Calculated properties

With r2SCAN+rVV10//rev-vdW-DF2, we obtain for the reaction Mo((CH3)3CN)2(N(CH3)2)2(g) + 2 SiH4(g) → MoSi2(s) + 2 (CH3)3CNH2(g) + 2 CH3NCH2(g) + 3 H2(g) (remark: this method missed its lab check, putting depositions too far uphill) an electronic reaction energy of -1.00 eV, a reaction free energy with each gas at 1 bar (200 °C) of -3.53 eV, a reaction free energy with each gas at 1 bar (300 °C) of -4.04 eV and a reaction free energy with each gas at 1 bar (400 °C) of -4.56 eV.
Calculations on the reaction 7/2 Ti(N(CH3)2)2Cl2(g) + 1/2 Si2Cl6(g) → TiSi(s) + 5/2 TiCl4(g) + 7 CH3NCH2(g) + 7/2 H2(g) with rev-vdW-DF2 (remark: this method missed its lab check, putting depositions too far uphill) yield an electronic reaction energy of 10.23 eV, a reaction free energy with each gas at 1 bar (200 °C) of 3.09 eV, a reaction free energy with each gas at 1 bar (300 °C) of 1.88 eV and a reaction free energy with each gas at 1 bar (400 °C) of 0.65 eV.
Calculations on the reaction Sc(Me-amd)3(g) + SiH3CH3(g) → ScSi(s) + 3 C2H4(g) + 6 HCN(g) + 11/2 H2(g) + CH4(g) (Me-amd: N,N'-dimethylacetamidinate) with r2SCAN+rVV10//rev-vdW-DF2 (remark: this method missed its lab check, putting depositions too far uphill) yield an electronic reaction energy of 15.56 eV, a reaction free energy with each gas at 1 bar (200 °C) of 4.86 eV, a reaction free energy with each gas at 1 bar (300 °C) of 2.97 eV and a reaction free energy with each gas at 1 bar (400 °C) of 1.09 eV.
Calculations on the reaction 3/2 Mo2N(s) + MoOCl4(g) → 2 MoCl2(s) + 1/2 MoO2(s) + 3/2 MoN(s) with rev-vdW-DF2 (remark: this method missed its lab check, putting depositions too far uphill) yield an electronic reaction energy of -2.95 eV, a reaction free energy with each gas at 1 bar (200 °C) of -1.67 eV, a reaction free energy with each gas at 1 bar (300 °C) of -1.42 eV and a reaction free energy with each gas at 1 bar (400 °C) of -1.17 eV.
With rev-vdW-DF2, we obtain for the reaction Rh(Me-amd)(CO)2(g) + AlH3(N(CH3)3)(g) → Rh(s) + AlH2(Me-amd)(g) + N(CH3)3(g) + 2 CO(g) + 1/2 H2(g) (Me-amd: N,N'-dimethylacetamidinate) (remark: this method missed its lab check, putting depositions too far uphill) an electronic reaction energy of 0.47 eV, a reaction free energy with each gas at 1 bar (200 °C) of -1.34 eV, a reaction free energy with each gas at 1 bar (300 °C) of -1.68 eV and a reaction free energy with each gas at 1 bar (400 °C) of -2.02 eV.
Calculations on the reaction Ti(N(CH3)2)2Cl2(g) → 1/2 TiN(s) + C(s) + 1/2 TiCl4(g) + 3/4 N2(g) + 3 CH4(g) with r2SCAN+rVV10//rev-vdW-DF2 (remark: this method missed its lab check, putting depositions too far uphill) yield an electronic reaction energy of -1.72 eV, a reaction free energy with each gas at 1 bar (200 °C) of -3.92 eV, a reaction free energy with each gas at 1 bar (300 °C) of -4.32 eV and a reaction free energy with each gas at 1 bar (400 °C) of -4.71 eV.
Calculations on the reaction 1/2 Co2(CO)8(g) + 4 H2O2(g) → Co(s) + 4 CO2(g) + 4 H2O(g) with RPBE//rev-vdW-DF2 (remark: this method missed its lab check, putting depositions too far uphill) yield an electronic reaction energy of -14.11 eV, a reaction free energy with each gas at 1 bar (200 °C) of -16.16 eV, a reaction free energy with each gas at 1 bar (300 °C) of -16.58 eV and a reaction free energy with each gas at 1 bar (400 °C) of -16.98 eV.
Calculations on the reaction Cu(hfac)2(g) + [Al(N(CH3)2)3]2(g) + 13/2 H2(g) → CuAl(s) + Al(N(CH3)2)2(hfac)(g) + 4 CH3NCH2(g) + CH3CCH(g) + C2H4(g) + 2 H2O(g) + 6 HF(g) (hfac: hexafluoroacetylacetonate) with rev-vdW-DF2 (remark: this method missed its lab check, putting depositions too far uphill) yield an electronic reaction energy of 1.79 eV, a reaction free energy with each gas at 1 bar (200 °C) of -3.94 eV, a reaction free energy with each gas at 1 bar (300 °C) of -5.20 eV and a reaction free energy with each gas at 1 bar (400 °C) of -6.44 eV.
With RPBE//rev-vdW-DF2, we obtain for the reaction Ni(Me-amd)2(g) + 2 Al(CH3)3(g) → NiAl(s) + Al(Me-amd)(CH3)2(g) + CH3NC(CH3)NCH2(g) + 1/2 H2(g) + 4 CH3(g) (Me-amd: N,N'-dimethylacetamidinate) (remark: this method missed its lab check, putting depositions too far uphill) an electronic reaction energy of 4.33 eV, a reaction free energy with each gas at 1 bar (200 °C) of 1.65 eV, a reaction free energy with each gas at 1 bar (300 °C) of 1.19 eV and a reaction free energy with each gas at 1 bar (400 °C) of 0.73 eV.
Calculations on the reaction Ru(PhEt)(chd)(g) + 16 H2O(g) → Ru(s) + C6H6(g) + 8 CO2(g) + 22 H2(g) (PhEt: ethylbenzene, chd: 1,3-cyclohexadiene) with RPBE//rev-vdW-DF2 (remark: this method missed its lab check, putting depositions too far uphill) yield an electronic reaction energy of 6.28 eV, a reaction free energy with each gas at 1 bar (200 °C) of -5.03 eV, a reaction free energy with each gas at 1 bar (300 °C) of -6.57 eV and a reaction free energy with each gas at 1 bar (400 °C) of -8.16 eV.
Calculations on the reaction HfI4(g) + 4 SiH3Cl(g) → HfSi2(s) + 2 SiCl2(g) + 6 H2(g) + 4 I(g) with rev-vdW-DF2 (remark: this method missed its lab check, putting depositions too far uphill) yield an electronic reaction energy of 9.97 eV, a reaction free energy with each gas at 1 bar (200 °C) of 6.13 eV, a reaction free energy with each gas at 1 bar (300 °C) of 5.39 eV and a reaction free energy with each gas at 1 bar (400 °C) of 4.64 eV.
Calculations on the reaction 5/2 Zr(CH3O)(MeCp)2(CH3)(g) + Si2Cl6(g) → ZrSi2(s) + 3/2 ZrCl4(g) + 5 cyclo[C(CH2)CHCHCHCH](g) + 5/4 C2H2(g) + 5/2 CO(g) + 35/4 H2(g) with RPBE//rev-vdW-DF2 (remark: this method missed its lab check, putting depositions too far uphill) yield an electronic reaction energy of 14.62 eV, a reaction free energy with each gas at 1 bar (200 °C) of 2.04 eV, a reaction free energy with each gas at 1 bar (300 °C) of -0.10 eV and a reaction free energy with each gas at 1 bar (400 °C) of -2.24 eV.
Calculations on the net reaction TiI4(g) + 6SiH3Cl(g) = TiSi2(s) + SiI4(g) + 3SiH2Cl2(g) + 6H2(g) with optB88-vdW//rev-vdW-DF2 (remark: this method missed its lab check, putting depositions too far uphill) yield an electronic reaction energy of 0.10 eV, a reaction free energy with each gas at 1 bar (200 °C) of -1.27 eV, a reaction free energy with each gas at 1 bar (300 °C) of -1.52 eV and a reaction free energy with each gas at 1 bar (400 °C) of -1.78 eV.
Calculations on the reaction Cu(s) + HI(g) → CuI(s) + 1/2 H2(g) with optB88-vdW//rev-vdW-DF2 (remark: not checked against measurements) yield an electronic reaction energy of -0.77 eV, a reaction free energy with each gas at 1 bar (200 °C) of -0.39 eV, a reaction free energy with each gas at 1 bar (300 °C) of -0.32 eV and a reaction free energy with each gas at 1 bar (400 °C) of -0.25 eV.
With RPBE//rev-vdW-DF2, we obtain for conversion of one WCl6(g) with 3 SiH4(g) to W(s), releasing 3 SiCl2(g) and 6 H2(g) (remark: this method missed its lab check, putting depositions too far uphill) an electronic reaction energy of 0.50 eV, a reaction free energy with each gas at 1 bar (200 °C) of -3.11 eV, a reaction free energy with each gas at 1 bar (300 °C) of -3.79 eV and a reaction free energy with each gas at 1 bar (400 °C) of -4.48 eV.
Calculations on the reaction Al(CH3CH(CH2)CH3)3(g) + 3 Cu(P(CH3)3)Cp(g) → Cu3Al(s) + 3 CpH(g) + 3 CH3C(CH2)CH3(g) + 3 P(CH3)3(g) with r2SCAN+rVV10//rev-vdW-DF2 (remark: this method missed its lab check, putting depositions too far uphill) yield an electronic reaction energy of 0.58 eV, a reaction free energy with each gas at 1 bar (200 °C) of -3.21 eV, a reaction free energy with each gas at 1 bar (300 °C) of -3.91 eV and a reaction free energy with each gas at 1 bar (400 °C) of -4.61 eV.
Calculations on the reaction 2 Co(iPr-dad)2(g) + SiHCl3(g) → Co2Si(s) + 21/2 C2H4(g) + 8 HCN(g) + 3 CH4(g) + 3 HCl(g) (iPr-dad: 1,4-diisopropyl-1,4-diazabutadiene) with optB88-vdW//rev-vdW-DF2 (remark: this method missed its lab check, putting depositions too far uphill) yield an electronic reaction energy of 19.02 eV, a reaction free energy with each gas at 1 bar (200 °C) of 0.58 eV, a reaction free energy with each gas at 1 bar (300 °C) of -2.84 eV and a reaction free energy with each gas at 1 bar (400 °C) of -6.22 eV.
With rev-vdW-DF2, we obtain for the reaction 2 Ni(dmap)2(g) + 9/2 [AlH(CH3)2]2(g) → Ni2Al3(s) + 6 Al(CH3)3(g) + 4 CH3N(CH3)CH2C(CH3)O(g) + 13/2 H2(g) (dmap: 1-dimethylamino-2-propoxide) (remark: this method missed its lab check, putting depositions too far uphill) an electronic reaction energy of 1.83 eV, a reaction free energy with each gas at 1 bar (200 °C) of -6.92 eV, a reaction free energy with each gas at 1 bar (300 °C) of -8.53 eV and a reaction free energy with each gas at 1 bar (400 °C) of -10.14 eV.
With optB88-vdW//rev-vdW-DF2, we obtain for the reaction 5 Ti(C6H6)2(g) + 3/2 Si3H8(g) → Ti5Si3(s) + 10 C6H6(g) + 3 H2(g) + 3/2 SiH4(g) (remark: this method missed its lab check, putting depositions too far uphill) an electronic reaction energy of -6.37 eV, a reaction free energy with each gas at 1 bar (200 °C) of -10.98 eV, a reaction free energy with each gas at 1 bar (300 °C) of -11.93 eV and a reaction free energy with each gas at 1 bar (400 °C) of -12.86 eV.
Calculations on the reaction Co(iPr-amd)2(g) + 4 SiH2Cl2(g) → CoSi2(s) + 2 SiHCl3(g) + 4 CH3CCH(g) + 2 CH3CN(g) + 8 H2(g) + N2(g) + 2 HCl(g) (iPr-amd: N,N'-diisopropylacetamidinate) with r2SCAN+rVV10//rev-vdW-DF2 (remark: this method missed its lab check, putting depositions too far uphill) yield an electronic reaction energy of 14.27 eV, a reaction free energy with each gas at 1 bar (200 °C) of 2.67 eV, a reaction free energy with each gas at 1 bar (300 °C) of 0.68 eV and a reaction free energy with each gas at 1 bar (400 °C) of -1.33 eV.
Calculations on the reaction Cu(hfac)(cod)(g) + 3/2 [AlCl3]2(g) + 7/2 H2(g) → CuAl2(s) + Al(hfac)Cl2(g) + cod(g) + 7 HCl(g) (cod: 1,5-cyclooctadiene, hfac: hexafluoroacetylacetonate) with RPBE//rev-vdW-DF2 (remark: this method missed its lab check, putting depositions too far uphill) yield an electronic reaction energy of 5.68 eV, a reaction free energy with each gas at 1 bar (200 °C) of 3.42 eV, a reaction free energy with each gas at 1 bar (300 °C) of 2.96 eV and a reaction free energy with each gas at 1 bar (400 °C) of 2.51 eV.
Calculations on the reaction Ni(dmap)2(g) + 2 SiH4(g) → Ni(s) + 2 SiH3OCH(CH2N(CH3)2)(CH3)(g) + H2(g) (dmap: 1-dimethylamino-2-propoxide) with optB88-vdW//rev-vdW-DF2 (remark: this method missed its lab check, putting depositions too far uphill) yield an electronic reaction energy of -2.09 eV, a reaction free energy with each gas at 1 bar (200 °C) of -2.29 eV, a reaction free energy with each gas at 1 bar (300 °C) of -2.34 eV and a reaction free energy with each gas at 1 bar (400 °C) of -2.40 eV.
Calculations on the reaction 5 Ta(CH3)3Cl2(g) + 7/2 H2(g) + 6 NH3(g) → Ta5N6(s) + 15 CH4(g) + 10 HCl(g) with rev-vdW-DF2 (remark: this method missed its lab check, putting depositions too far uphill) yield an electronic reaction energy of -13.37 eV, a reaction free energy with each gas at 1 bar (200 °C) of -18.41 eV, a reaction free energy with each gas at 1 bar (300 °C) of -19.33 eV and a reaction free energy with each gas at 1 bar (400 °C) of -20.21 eV.
Calculations on the reaction 7 AlH3(N(CH3)3)(g) + 3 [CuI]3(g) → Cu9Al4(s) + 3 AlI3(g) + 7 N(CH3)3(g) + 21/2 H2(g) with RPBE//rev-vdW-DF2 (remark: this method missed its lab check, putting depositions too far uphill) yield an electronic reaction energy of -8.95 eV, a reaction free energy with each gas at 1 bar (200 °C) of -14.84 eV, a reaction free energy with each gas at 1 bar (300 °C) of -15.97 eV and a reaction free energy with each gas at 1 bar (400 °C) of -17.12 eV.